[r²SCAN] Sc4NiIr3 (114) (I4/mmm, #139) (remark: on (114), O next to Sc, H to Ir and Sc): energy barrier for H2O dissociation from the molecularly adsorbed state (r²SCAN) = 0.04 eV, energy of the H2O dissociation transition state with the r2SCAN functional = -0.879 eV
[r²SCAN] ScAgSn2 (P4/mmm, #123): elastic shear modulus = 20 GPa, Young's modulus E = 55 GPa